Computed values

## rutile-structured TiO₂ with Ti-site co-substitution of 2 Ga and 1 W per 16-f.u. supercell, lowest arrangement found, stress-free, space group Fmm2, the ideal rutile cell's axes a ≤ b, single domain at 0 K and fixed strain
DFT (PBEsol) results
remark: the same calculation in r2SCAN+rVV10 missed its lab check; a very soft mode makes the permittivity uncertain along one axis; functionals disagree over twofold along one direction; the cell is polar, so this may be a frozen ferroelectric's response; undoped rutile TiO2 comes out much too soft
mean static relative permittivity: 570
total (electronic + ionic) dielectric constant along a: 630
static dielectric tensor component εbb: 630
static relative permittivity along the c axis: 435

## monoclinic (P21/c) Hf0.5Zr0.5O2 with La on 6.25% of the cation sites and Cl on 3.12% of the anion sites, stress-free, one quasi-random Hf15Zr15La2O62Cl2 cell
r2SCAN meta-GGA results
mean strain-clamped static permittivity, electronic plus ionic: 20.3
lowest principal static κ at fixed strain: 17.2
median principal value of the static relative permittivity tensor, constant strain: 21.4
highest principal component of the static clamped-strain permittivity: 22.3

## Mg-doped polar orthorhombic Hf₀.₅Zr₀.₅O₂ (Pca2₁) with Mg on 6.25% of cation sites and charge-compensating vacancies on 3.12% of O sites, (111) film at -2% biaxial strain, one quasi-random Hf15Zr15Mg2O62 cell
DFT (PBEsol) results
remark: not checked against measurements
mean strain-clamped static permittivity, electronic plus ionic: 24.2
out-of-plane static relative permittivity of the film, strain-clamped: 26.2
average high-frequency dielectric constant ε∞: 5.16
static dielectric constant along the long a axis at fixed strain: 20.0
static dielectric constant along b at fixed strain: 24.3
clamped static relative permittivity along the polar axis c: 28.4

## (Sr, Zr) co-substituted perovskite BaTiO₃ (2 Sr on Ba sites and 2 Zr on Ti sites per 8 formula units), one quasi-random cell, stress-free, space group Cm, pseudocubic axes a ≤ b ≤ c, single domain at 0 K and fixed strain
r²SCAN+rVV10 with PBEsol's Born charges and ε∞ results
remark: this method missed its lab check; the cell is polar, so this may be a frozen ferroelectric's response
mean static relative permittivity: 44.7
total (electronic + ionic) dielectric constant along a: 52.2
static dielectric tensor component εbb: 52.2
static relative permittivity along the c axis: 29.7

## P42/nmc-phase ZrO₂ whose cation sites are 6.25% Nd and whose O sites are 1.56% vacant, the vacancies compensating the dopant, clamped to the polar phase's (001) plane at 0% biaxial strain, in its own lowest orientation, one quasi-random Zr30Nd2O63 cell
r²SCAN+rVV10 results
remark: this method missed its lab check
mean strain-clamped static permittivity, electronic plus ionic: 43.8
static permittivity normal to the film at fixed strain, with its fourfold axis in the film's plane: 52.8
lowest principal static κ at fixed strain: 20.7
median principal value of the static relative permittivity tensor, constant strain: 48.0
highest principal component of the static clamped-strain permittivity: 62.5

## monoclinic (P21/c) HfO2 with Mg on 3.12% of the cation sites and Nb on 6.25% of the cation sites, stress-free, one quasi-random Hf29Nb2MgO64 cell
DFT-LDA results
mean strain-clamped static permittivity, electronic plus ionic: 18.3
lowest principal static κ at fixed strain: 14.8
median principal value of the static relative permittivity tensor, constant strain: 19.1
highest principal component of the static clamped-strain permittivity: 21.1

## vacancy-compensated Ca-doped Hf₀.₇₅Zr₀.₂₅O₂ (monoclinic, P21/c) with 3.12% Ca on cation sites and 1.56% vacancies on O sites, stress-free, one quasi-random Hf23Zr8CaO63 cell
HSE06 hybrid DFT results
mean strain-clamped static permittivity, electronic plus ionic: 17.4
lowest principal static κ at fixed strain: 14.9
median principal value of the static relative permittivity tensor, constant strain: 18.1
highest principal component of the static clamped-strain permittivity: 19.3

## P42/nmc-phase HfO₂ with 6.25% Al and 6.25% Gd cation substitution, compensated by vacancies on 3.12% of the O sites, stress-free, one quasi-random Hf28Al2Gd2O62 cell
HSE06 hybrid DFT results
remark: the same calculation in r2SCAN+rVV10 missed its lab check; the tetragonal cell is distorted, and is tetragonal only on average
mean strain-clamped static permittivity, electronic plus ionic: 25.4
lowest principal static κ at fixed strain: 21.9
median principal value of the static relative permittivity tensor, constant strain: 24.0
highest principal component of the static clamped-strain permittivity: 30.1

## coherent rutile TiO₂/SnO₂ multilayer with periodic (100) stacking, 7 and 1 cation planes in turn, stress-free, space group P2/m, the ideal rutile cell's axes, single domain at 0 K and fixed strain
DFT-LDA results
remark: the same calculation in r2SCAN+rVV10 missed its lab check; the rutile cell can't hold a distortion that may lower it; functionals disagree on whether it's polar; undoped rutile TiO2 comes out much too soft
mean static relative permittivity: 255
static k value (out of plane): 67.9
total (electronic + ionic) dielectric constant along a: 67.9
static dielectric tensor component εbb: 130
static relative permittivity along the c axis: 570

## SrZrO₃–BaZrO₃ perovskite superlattice with (111) orientation, 3 and 1 cation planes in turn, stress-free, space group P21, pseudocubic axes a ≤ b ≤ c, single domain at 0 K and fixed strain
DFT (PBEsol) results
remark: not checked against measurements; the cell is polar, so this may be a frozen ferroelectric's response
mean static relative permittivity: 40.2
static k value (out of plane): 42.8
total (electronic + ionic) dielectric constant along a: 41.9
static dielectric tensor component εbb: 39.4
static relative permittivity along the c axis: 39.4

## rock-salt MgO with 2 Al on Mg sites and 1 Mg vacancy in a 16-formula-unit supercell, lowest arrangement found, stress-free, space group I4/mmm, pseudocubic axes a ≤ b ≤ c, single domain at 0 K and fixed strain
DFT-LDA results
remark: the same calculation in r2SCAN+rVV10 missed its lab check; r2SCAN+rVV10 misses the rise in permittivity seen in real (Be,Mg)O films
mean static relative permittivity: 12.3
total (electronic + ionic) dielectric constant along a: 17.7
static dielectric tensor component εbb: 9.59
static relative permittivity along the c axis: 9.59

## Sc/W co-substituted Pca2₁ ZrO₂ (Sc on 12.5% of cation sites, W on 6.25% of cation sites), stress-free, one quasi-random Zr26Sc4W2O64 cell
DFT-LDA results
mean strain-clamped static permittivity, electronic plus ionic: 25.6
static dielectric constant along the long a axis at fixed strain: 21.8
static dielectric constant along b at fixed strain: 28.0
clamped static relative permittivity along the polar axis c: 27.1

## perovskite SrZrO3 with 1 Mg for Zr and 1 W for Zr in 8 formula units, lowest arrangement found, stress-free, space group P-1, pseudocubic axes a ≤ b ≤ c, single domain at 0 K and fixed strain
DFT-LDA results
remark: the same calculation in r2SCAN+rVV10 missed its lab check
mean static relative permittivity: 38.3
total (electronic + ionic) dielectric constant along a: 41.8
static dielectric tensor component εbb: 38.6
static relative permittivity along the c axis: 34.3

## HfO₂:La,P (6.25 and 6.25 cat%, respectively) in the monoclinic P21/c phase, stress-free, one quasi-random Hf28La2P2O64 cell
r²SCAN+rVV10 results
mean strain-clamped static permittivity, electronic plus ionic: 18.3
lowest principal static κ at fixed strain: 15.3
median principal value of the static relative permittivity tensor, constant strain: 17.5
highest principal component of the static clamped-strain permittivity: 21.9

## P42/nmc-phase ZrO₂ whose cation sites are 6.25% Ho and whose O sites are 1.56% vacant, the vacancies compensating the dopant, stress-free, one quasi-random Zr30Ho2O63 cell
DFT-LDA results
remark: the same calculation in r2SCAN+rVV10 missed its lab check
mean strain-clamped static permittivity, electronic plus ionic: 35.8
lowest principal static κ at fixed strain: 23.4
median principal value of the static relative permittivity tensor, constant strain: 40.4
highest principal component of the static clamped-strain permittivity: 43.6

## monoclinic (P21/c) ZrO2 with Ge on 3.12% of the cation sites and Ce on 3.12% of the cation sites, stress-free, one quasi-random Zr30GeCeO64 cell
r²SCAN+rVV10 results
mean strain-clamped static permittivity, electronic plus ionic: 20.1
lowest principal static κ at fixed strain: 16.9
median principal value of the static relative permittivity tensor, constant strain: 20.6
highest principal component of the static clamped-strain permittivity: 22.9

## rutile cell of 16 TiO₂ formula units with substitution of 1 Dy for Ti and 1 F for O, lowest arrangement found, stress-free, space group Cm, the ideal rutile cell's axes a ≤ b, single domain at 0 K and fixed strain
r²SCAN+rVV10 with PBEsol's Born charges and ε∞ results
remark: this method missed its lab check; the rutile cell can't hold a distortion that may lower it; the cell is polar, so this may be a frozen ferroelectric's response; undoped rutile TiO2 comes out much too soft
mean static relative permittivity: 172
total (electronic + ionic) dielectric constant along a: 139
static dielectric tensor component εbb: 139
static relative permittivity along the c axis: 238

## vacancy-compensated, anion-doped Pca2₁ Hf₀.₅Zr₀.₅O₂ with N on 3.12% of anion sites and 1.56% of O sites empty, (111) film at +2% biaxial strain, one quasi-random Hf16Zr16O61N2 cell
r²SCAN+rVV10 results
remark: not checked against measurements
mean strain-clamped static permittivity, electronic plus ionic: 25.3
out-of-plane static relative permittivity of the film, strain-clamped: 23.5
average high-frequency dielectric constant ε∞: 4.96
static dielectric constant along the long a axis at fixed strain: 21.6
static dielectric constant along b at fixed strain: 26.5
clamped static relative permittivity along the polar axis c: 27.8

## tetragonal (P42/nmc) HfO2 with Pr on 18.8% of the cation sites and compensating vacancies on 4.69% of the O sites, stress-free, one quasi-random Hf26Pr6O61 cell
r2SCAN meta-GGA results
remark: the same calculation in r2SCAN+rVV10 missed its lab check; the tetragonal cell is distorted, and is tetragonal only on average; nearer to cubic than to tetragonal
mean strain-clamped static permittivity, electronic plus ionic: 28.0
lowest principal static κ at fixed strain: 24.6
median principal value of the static relative permittivity tensor, constant strain: 26.8
highest principal component of the static clamped-strain permittivity: 32.6

## polar orthorhombic (Pca21) Hf0.5Zr0.5O2 with Sr on 6.25% of the cation sites and Nb on 12.5% of the cation sites, stress-free, one quasi-random Hf13Zr13Nb4Sr2O64 cell
DFT (PBEsol) results
mean strain-clamped static permittivity, electronic plus ionic: 29.0
static dielectric constant along the long a axis at fixed strain: 23.6
static dielectric constant along b at fixed strain: 33.4
clamped static relative permittivity along the polar axis c: 30.1

## baddeleyite-type (P21/c) HfO₂ with Mg substituting 3.12% of the cations, dopant-compensating vacancies on 1.56% of the O sites and additional uncompensated vacancies on 1.56% of the O sites, stress-free, one quasi-random Hf31MgO62 cell
HSE06 hybrid DFT results
remark: not checked against measurements
mean strain-clamped static permittivity, electronic plus ionic: 16.8
average high-frequency dielectric constant ε∞: 4.34
lowest principal static κ at fixed strain: 14.3
median principal value of the static relative permittivity tensor, constant strain: 17.3
highest principal component of the static clamped-strain permittivity: 18.7

## orthorhombic Pca2_1 Hf₀.₅Zr₀.₅O₂:Ca (3.12% of cation sites) with compensating vacancies on 1.56% and additional uncompensated vacancies on 1.56% of the O sites, stress-free, one quasi-random Zr16Hf15CaO62 cell
DFT (PBEsol) results
remark: not checked against measurements
mean strain-clamped static permittivity, electronic plus ionic: 25.1
average high-frequency dielectric constant ε∞: 5.48
static dielectric constant along the long a axis at fixed strain: 22.2
static dielectric constant along b at fixed strain: 27.0
clamped static relative permittivity along the polar axis c: 26.0

## P42/nmc-phase HfO₂ whose cation sites are 6.25% Lu and whose O sites are 1.56% vacant, the vacancies compensating the dopant, clamped to the polar phase's (001) plane at +2% biaxial strain, in its own lowest orientation, one quasi-random Hf30Lu2O63 cell
DFT (PBEsol) results
remark: the same calculation in r2SCAN+rVV10 missed its lab check; the tetragonal cell is distorted, and is tetragonal only on average
mean strain-clamped static permittivity, electronic plus ionic: 28.0
static permittivity normal to the film at fixed strain, with its fourfold axis in the film's plane: 28.1
lowest principal static κ at fixed strain: 17.8
median principal value of the static relative permittivity tensor, constant strain: 27.7
highest principal component of the static clamped-strain permittivity: 38.4

## P42/nmc-phase Hf₀.₂₅Zr₀.₇₅O₂ whose cation sites are 12.5% Sc and whose O sites are 3.12% vacant, the vacancies compensating the dopant, stress-free, one quasi-random Zr21Hf7Sc4O62 cell
DFT-LDA results
remark: the same calculation in r2SCAN+rVV10 missed its lab check
mean strain-clamped static permittivity, electronic plus ionic: 34.9
lowest principal static κ at fixed strain: 23.2
median principal value of the static relative permittivity tensor, constant strain: 38.5
highest principal component of the static clamped-strain permittivity: 43.2

## P42/nmc-phase Hf₀.₂₅Zr₀.₇₅O₂ whose cation sites are 3.12% Ba and whose O sites are 1.56% vacant, the vacancies compensating the dopant, stress-free, one quasi-random Zr24Hf7BaO63 cell
r²SCAN+rVV10 results
remark: this method missed its lab check; the tetragonal cell is distorted, and is tetragonal only on average
mean strain-clamped static permittivity, electronic plus ionic: 37.5
lowest principal static κ at fixed strain: 26.6
median principal value of the static relative permittivity tensor, constant strain: 40.2
highest principal component of the static clamped-strain permittivity: 45.9

## Sr/W co-substituted Pca2₁ Hf₀.₅Zr₀.₅O₂ (Sr on 6.25% of cation sites, W on 6.25% of cation sites), stress-free, one quasi-random Hf14Zr14Sr2W2O64 cell
DFT (PBEsol) results
mean strain-clamped static permittivity, electronic plus ionic: 27.0
static dielectric constant along the long a axis at fixed strain: 23.1
static dielectric constant along b at fixed strain: 30.3
clamped static relative permittivity along the polar axis c: 27.7

## HfO₂:Si,Sn (6.25 and 6.25 cat%, respectively) in the monoclinic P21/c phase, stress-free, one quasi-random Hf28Si2Sn2O64 cell
r2SCAN meta-GGA results
mean strain-clamped static permittivity, electronic plus ionic: 17.6
lowest principal static κ at fixed strain: 14.6
median principal value of the static relative permittivity tensor, constant strain: 17.7
highest principal component of the static clamped-strain permittivity: 20.6

## P42/nmc-phase ZrO₂ whose cation sites are 12.5% Pr and whose O sites are 3.12% vacant, the vacancies compensating the dopant, stress-free, one quasi-random Zr28Pr4O62 cell
DFT (PBEsol) results
remark: the same calculation in r2SCAN+rVV10 missed its lab check
mean strain-clamped static permittivity, electronic plus ionic: 37.6
lowest principal static κ at fixed strain: 27.3
median principal value of the static relative permittivity tensor, constant strain: 36.8
highest principal component of the static clamped-strain permittivity: 48.7